DFT results

With r2SCAN+rVV10, we obtain for adsorbed HCOOH on fluorinated monoclinic-phase HfO₂(001) with a bridging F density of 7.6 nm⁻² (coverage 0.95 per nm², intact) (remark: one of several forms of this termination; the surface is metastable, as it has a lower form) a shortest O(adsorbate)-Hf(surface) bond length of 2.20 angstrom, a shortest O-H···O hydrogen bond length, from the adsorbate's H to the acceptor of 1.39 angstrom, a largest change in O–H bond distance upon adsorption of 0.106 angstrom, a largest change in C–O bond distance upon adsorption of -0.068 angstrom and a largest change in C–H bond distance upon adsorption of -0.004 angstrom.